Crystal  Space group  Theory  Cell volume per atom [Å3/atom]
MgPt4PdSb  P4/mmm  r2SCAN  17